| Formula | Space group | System | Theory | Result | measured |
|---|---|---|---|---|---|
| NdMg12 intermetallic | I4/mmm | - | r2SCAN | one-dimensional r.m.s. amplitude of vibration of neodymium atoms at 0 K 0.041 Å; one-dimensional r.m.s. amplitude of vibration of magnesium atoms at 0 K 0.066 Å | - |
| RbGeCl3 | P21/m | free holes | HSE06 + spin-orbit coupling | Seebeck coefficient S at T = 600 K and doping concentration 1e+18 cm⁻³ 758 uV/K; Seebeck coefficient S at T = 600 K and doping concentration 1e+19 cm⁻³ 560 uV/K; Seebeck coefficient S at T = 600 K and doping concentration 1e+20 cm⁻³ 362 uV/K; Seebeck coefficient S at T = 600 K and doping concentration 1e+21 cm⁻³ 163 uV/K | - |
| bismuthinite (Bi2S3) | Pnma | - | r²SCAN and r²SCAN+rVV10 | electronic part of the relative permittivity (ε_el) 11.9; ε_ionic 53.9; refractive index 3.45; birefringence 0.527; sub-bandgap reflectance 0.303; electronic part of the polarisability (α_el) 23.5 Å³ per formula unit | electronic permittivity 10.9 (orthorhombic) |
| Sn2Be2As3P | C2 | free holes | HSE06 + spin-orbit coupling | Seebeck coefficient S at T = 600 K and doping concentration 1e+18 cm⁻³ 516 uV/K; Seebeck coefficient S at T = 600 K and doping concentration 1e+19 cm⁻³ 326 uV/K; Seebeck coefficient S at T = 600 K and doping concentration 1e+20 cm⁻³ 168 uV/K; Seebeck coefficient S at T = 600 K and doping concentration 1e+21 cm⁻³ 65 uV/K | - |